DFT results

r²SCAN+D3(BJ) run on Sc3In3Al2N8 [P2/m, no. 10] finished: highest phonon frequency at q = 0 for the cell used in the calculation = 686.3 cm-1
GGA-PBEsol run on ScMo2Si2 [P4/mbm], on the lattice of ScNb2Si2 finished: DOS near EF (about ±0.2 eV) = 0.702 states/eV per atom
BEEF-vdW run on Ga3Al2P3Sb2 [Imm2] finished: formation energy from the elements = -0.3 eV atom⁻¹
r²SCAN run on Ba2ZnO2Br2 [C2/m, no. 12] finished: volume per atom = 25 Å3/atom
r²SCAN+rVV10 run on SnPb3F4Br4 [Cm, no. 8], -1.6% uniaxial strain parallel to [010] (remark: doubtful: the cells may differ in a second way, such as a distortion that only some of them made, so their differences needn't come from the stated change) finished: volume per atom = 26 Å3/atom
r²SCAN+SOC run on elpasolite Cs2NaLuF6 finished: formation energy from the elements = -3.6 eV atom⁻¹
rMS-RPBEl run on Sr2CuO3 [Immm], -2% biaxial strain in the (010) plane finished: DOS near EF (about ±0.2 eV) = 0.113 states/eV per atom, total energy per atom referenced to zero strain = 7.610 meV/atom, mean in-plane stress (negative in compression) = -3.965 GPa
DFT-LDA run on YScTe [P4/nmm, no. 129] finished: DOS near EF (about ±0.4 eV) = 0.872 states/eV per atom
PET-MAD-S 1.6 (machine-learned potential) run on LaInF6 [Fm-3m, no. 225] (remark: without LO-TO splitting) finished: top zone-centre optical mode = 601 cm-1
DFT-LDA run on NaAlSe2 [C2/c, no. 15], (001) biaxial strain, ε = +1.6% (remark: doubtful: it relaxed to a cell whose proportions differ from the given one's by over 8%) finished: volume per atom = 24 Å3/atom
DFT-LDA run on Sc6CoPtCu4 [C2/m, no. 12] (remark: doubtful: it includes the strain energy of another functional's geometry) finished: formation energy from the elements = -0.4 eV atom⁻¹
GGA-PBEsol run on HgInBr [F-43m] finished: lowest Γ-point phonon frequency excluding acoustic modes (imaginary reported as negative) = 53.04 cm-1, mean electronic dielectric constant ε∞ = 8.851, orientationally averaged refractive index in the long-wavelength limit = 2.975, Δn (ne − no) = 0.000
EV93 run on In3Al2P4Sb [R3m, no. 160] finished: calculated Eg^dir = 0.804 eV
SevenNet-l3i5 (machine-learned potential) run on Cd2Hg2SeS2Te [Pm, no. 6], -2% uniaxial strain parallel to [010] finished: lowest Γ-point phonon frequency excluding acoustic modes (imaginary reported as negative) = 17.71 cm-1
GGA-PBEsol run on CsKH2O2 [P1, no. 1] finished: density = 3.561 g/cm^3, mean NN distance = 1.576 Å, mean nearest-neighbour (NN) distance of cesium for a coordination number of 11 = 3.121 Å, mean nearest-neighbour (NN) distance of potassium for a coordination number of 11 = 2.815 Å
rVV10 run on Ge4SnTe5 [Immm, no. 71] finished: calculated Eg^dir = 0.163 eV
HSE run on NbTi5C6 [P-3m1], -1.5% uniaxial strain along [0001] finished: volume per atom = 10 Å3/atom
MS2 run on Lu2PtAl3 [R-3m, no. 166] finished: formation energy from the elements = -0.8 eV atom⁻¹
DFT-LDA run on HfPt4Se9Te [P3m1, no. 156], +2.4% biaxial strain in (0001), no Poisson relaxation finished: DOS near EF (about ±0.4 eV) = 0.290 states/eV per atom
HSE run on LaNiPdAs2 [I-4m2, no. 119], (110) biaxial strain, ε = +1.5% (remark: without LO-TO splitting) finished: top zone-centre optical mode = 225 cm-1
r²SCAN run on AgZnSO4F [C2/c, no. 15] (remark: doubtful) finished: harmonic mean of the directional hole effective masses = 6.440 mₑ
r²SCAN run on EuAgSeF [P4/nmm], +2% uniaxial strain along [110] finished: lowest Γ-point phonon frequency excluding acoustic modes (imaginary reported as negative) = 40.52 cm-1
GGA-PBEsol run on SrYAuS3 [Cmcm, no. 63] finished: isotropic aggregate VS = 1.735 km s⁻¹, ΘD (elastic) = 207.9 K
GGA-PBEsol run on CaFe2Al3 [P4/mmm, no. 123] (remark: doubtful: it relaxed to a cell whose proportions differ from the given one's by over 8%) finished: volume per atom = 15 Å3/atom